r²SCAN+rVV10 predicts that monoclinic tricobalt tetraselenide in C2/m, #12 has a ρ$_{0λ}$ of 165.0 10⁻¹⁶ Ω m², a ρλ along the best axis of 133.5 10⁻¹⁶ Ω m², a resistivity times electron mean free path along the axis where the product is largest of 217.0 10⁻¹⁶ Ω m² and a degree of current spin polarization (negative when minority-spin dominated) of 0.00 %.
r²SCAN gives hexagonal Sc$_4$SbS$_3$ in P6$_3$/mmc, #194 a ρ$_{0λ}$ of 17.8 10⁻¹⁶ Ω m², a ρλ along the best axis of 13.1 10⁻¹⁶ Ω m², a resistivity times electron mean free path along the axis where the product is largest of 62.3 10⁻¹⁶ Ω m² and a degree of current spin polarization (negative when minority-spin dominated) of 0.00 %.
r²SCAN gives tetragonal pentatantalum trisilicide a ρ$_{0λ}$ of 17.7 10⁻¹⁶ Ω m², a ρλ along the best axis of 16.9 10⁻¹⁶ Ω m², a resistivity times electron mean free path along the axis where the product is largest of 18.1 10⁻¹⁶ Ω m² and a degree of current spin polarization (negative when minority-spin dominated) of 0.00 %.